Simulation summary

Zr2F (P-3m1, No. 164)
functional: r2SCAN meta-GGA
magnetic moment: 0.0 μB per atom

FeIr3 (Pm-3m), neutral Fe vacancy
functional: r2SCAN meta-GGA
ΔM_tot per vacancy: 4.17 μ_B

ScFeSi (Pnma)
functional: r2SCAN meta-GGA
modulus of elasticity in shear: 70 GPa
Young modulus: 173 GPa

Sc3MnC3 (Cmcm, No. 63)
functional: r2SCAN meta-GGA
largest atomic magnetic moment: 1.10 μ_B
magnetization: 0.00 T
abs(P(EF)): 0.00 %
ferromagnetic stabilization energy relative to the lowest competing magnetic order: -42 meV per magnetic atom

LaMg2ZnP3 (21-30) (P63/mmc, No. 194)
functional: r2SCAN meta-GGA
surface energy per unit area: 0.8 J m⁻²

PbMgO3 (R-3)
functional: r2SCAN meta-GGA
hole self-trapping energy: 0.33 eV
ε_STH − ε_VBM: 1.34 eV

Ti4Mo2Si5 (101) (Ibam, No. 72)
functional: r2SCAN meta-GGA
surface energy per unit area: 2.1 J m⁻²

K2SiAs2 (Ibam, No. 72)
functional: DD-RSH-CAM with spin-orbit coupling
theoretical band gap: 2.1 eV

MnPdTe4 (C2/m, No. 12)
functional: r2SCAN meta-GGA
average volume per atom: 26 A^3/atom

KLaSiSe4 (P21)
functional: r2SCAN+rVV10
average volume per atom: 29 A^3/atom

tilasite (CaMg(AsO4)F)
functional: r2SCAN meta-GGA
E_form: -2.7 eV atom⁻¹

PbMg16Ti7O32 (C2, No. 5)
functional: r2SCANh
theoretical band gap including spin-orbit coupling: 4.64 eV
calculated density: 3.96 g/cm3
energy above the convex hull of competing phases: 15 meV atom⁻¹

Bi15GaZr16O56 (R-3m, No. 166)
functional: HSE06 hybrid DFT
theoretical band gap including spin-orbit coupling: 3.39 eV

RuIrO4 (Cmmm, No. 65), neutral O vacancy (V(O))
functional: r2SCAN meta-GGA
ΔM_tot per vacancy: 0.05 μ_B

Li2MnW2O8 (P-1), (-111) surface
functional: r2SCAN+U
surface energy per unit area: 0.7 J m⁻²

Ag2MnGeTe4 (I-42m, No. 121)
functional: r2SCAN meta-GGA
modulus of elasticity in shear: 14 GPa
Young modulus: 38 GPa

Ag6InSb (Pmm2, No. 25), compare: mixture
functional: BEEF-vdW
energy of formation ΔEf at the BEEF-vdW level: 0.000 eV atom⁻¹
formation energy uncertainty from the BEEF-vdW ensemble: 0.053 eV atom⁻¹
uncertainty in the energy above the competing-phase mixture: 54 meV atom⁻¹
ensemble probability of stability against decomposition into its competing phases: 31 %

Gd3ONSe2 (C2/m, No. 12)
functional: r2SCAN meta-GGA
average volume per atom: 21 A^3/atom

Ba3Cu4Sb4 (311) (C2/m, No. 12)
functional: r2SCAN meta-GGA
electron work function: 3.3 eV

HoFeC2 (Amm2)
functional: r2SCAN meta-GGA
remark: 4f moments left out
largest atomic magnetic moment: 1.66 μ_B
magnetization: 0.00 T
abs(P(EF)): 0.00 %
ferromagnetic stabilization energy relative to the lowest competing magnetic order: -17 meV per magnetic atom

FeSc24Se23S24 (P1, No. 1)
functional: r2SCAN meta-GGA
calculated density: 4.04 g/cm3
energy above the convex hull of competing phases: 95 meV atom⁻¹
cohesive energy per atom: 4.89 eV atom⁻¹
D(EF): 0.00 per eV per atom

HgCd3S4 (P-43m), Cu on Cd's site
functional: the study of a defect (r2SCAN+rVV10, against HSE06's band edges)
E_f(defect) at EF = (EV + EC)/2 for the most favorable chemical potentials: 0.66 eV

Zr3InC (021) (Cmcm, No. 63)
functional: r2SCAN meta-GGA
surface energy per unit area: 1.9 J m⁻²

LiAsSe2 (Cc, No. 9)
functional: DD-r2SCANH with spin-orbit coupling
bandgap difference (lowest direct − fundamental, DD-r2SCANH): 0.12 eV

Zr2TiN (10-12) (P63/mmc, No. 194)
functional: r2SCAN meta-GGA
electron work function: 3.5 eV

Gd2Mo3O12 (C2/c, No. 15)
functional: r2SCAN+U+rVV10, without spin-orbit coupling, averaged at 300 K, over all directions
avg. mh*: 8.89 m_0

hexagonal antiperovskite Ba3SbN (P63/mmc, No. 194), temperature: 300, doping: 20
functional: r2SCAN meta-GGA
complexity factor Nv*K* at an electron doping level of 10²⁰ cm⁻³ and T = 300 K: 2.2
thermoelectric power factor (PF) anisotropy ratio, best/worst axis, with electron doping optimized for the best axis (T = 300 K): 3.1
Fermi surface complexity factor at room temperature for a hole concentration of 10²⁰ cm⁻³: 1.1
p-type power factor anisotropy at room temperature (best-axis peak over worst-axis value at the same doping): 1.5

RbCuO2 (Cmcm, No. 63)
functional: r2SCAN+U
magnetic moment: 0.0 μB per atom

α-Mg2GeO4, Ag at the Mg position (Ag(Mg))
functional: r2SCAN, against HSE06's band edges
donor level below the CBM: 3.63 eV
defect acceptor level above the valence band edge: 3.13 eV
ionization energy of the deepest defect level, measured from the nearer band edge: 2.34 eV

ZrMoO5 (C2/c), O vacancy
functional: r2SCAN, against HSE06's band edges
ionization energy of the deepest defect level, measured from the nearer band edge: 0.96 eV

klockmannite CuSe (21-30)
functional: r2SCAN meta-GGA
electron work function: 5.2 eV

Ag2ZnSiO4 (Pc, No. 7)
functional: r2SCAN, averaged at 300 K, over all directions
avg. mh*: 4.84 m_0